Simulation summary

## CNb in Amm2
DFT-LDA results
calculated band gap: 0.00 eV
measured: CNb (phase not stated): band gap = 0 eV (a metal, no gap)

## Cu3AsS4 in I-42m, Pd substituting for As, 1 in 4
DFT (PBEsol) results
lattice constant a: 5.234 Å
lattice constant c: 10.36 Å
mean distance from the doped site to its 4 nearest neighbours: 2.291 Å
change in volume per atom: -0.458 %

## MgSc5Se6 in C2/m, (010) surface, 17.2 Å film
PET-OMat-S (machine-learned potential) results
surface energy: 0.72 J/m2

## alpha-AgGaO2 in R-3m, Al incorporated on the Ag sublattice (Al_Ag), site fraction 1/7
HSEsol results
calculated widest gap near the Fermi level: 1.008 eV
calculated gap between filled and empty levels: 1.008 eV
measured: undoped AgGaO2 (α, delafossite, R-3m): band gap = 2.38 eV

## CuMg5Rh6 in Immm, (001) surface, 6.5 Å thick
DFT (PBEsol) results
work function: 4.45 eV

## In5GaAs5Sb in Cm, S substituting for As (site 1 of 5), 1 in 15
rev-vdW-DF2 results
remark: doubtful: it includes the strain energy of another functional's geometry
substitution energy: -0.56 eV

## Ti5VC3N3 in Pm, Cl substituting for N (next to 5 Ti and 1 V), 1 in 6
DFT-LDA results
remark: doubtful: it includes the strain energy of another functional's geometry
substitution energy: 3.47 eV

## Al5AuGaLa in P4mm
r2SCAN meta-GGA results
density: 5.710 g/cm³
mean distance to the nearest neighbour: 2.661 Å
lattice constant a: 4.379 Å
lattice constant c: 8.196 Å
mean distance from Ga to its 5 nearest neighbours: 2.580 Å
mean distance from Al to its 5 nearest neighbours: 2.650 Å

## Mo13Nb3 in Amm2
r2SCAN meta-GGA results
lattice constant a: 8.990 Å
lattice constant b: 6.352 Å
lattice constant c: 8.977 Å

## Sn2V in P6222
DFT (PBEsol) results
density of states within about 0.2 eV of the Fermi level: 0.737 states/eV per atom
spin polarisation near the Fermi level: 28.07 %
largest spin moment on one atom: 0.474 μB

## AgAl2Te4 in P-42m, neutral interstitial N atom (N_i), 28-atom host supercell
HSE06 hybrid DFT results
density of states within about 0.4 eV of the Fermi level: 0.308 states/eV per atom

## In2OTi6 in P-3m1
DFT (PBEsol) results
calculated band gap: 0.00 eV

## La3Ir7Rh2 in R-3m
DFT (PBEsol) results
density of states within about 0.4 eV of the Fermi level: 0.900 states/eV per atom

## Ti2V3Si4 in P21/c
PET-OMat-S (machine-learned potential) results
shear modulus (Hill average): 108.3 GPa
Young's modulus (Hill average): 267.8 GPa
Poisson's ratio (Hill average): 0.236
longitudinal speed of sound in a polycrystal: 8.095 km/s
transverse speed of sound in a polycrystal: 4.759 km/s
elastic Debye temperature: 652.8 K

## La2Au4GaGe3 in P-4m2, Tl substituting for Ga, 1 in 4
HSE06 hybrid DFT results
substitution energy: 1.03 eV

## AlAu2 in Fm-3m
rev-vdW-DF2 results
density of states within about 0.2 eV of the Fermi level: 0.337 states/eV per atom
mean Fermi velocity: 12.96 10⁵ m/s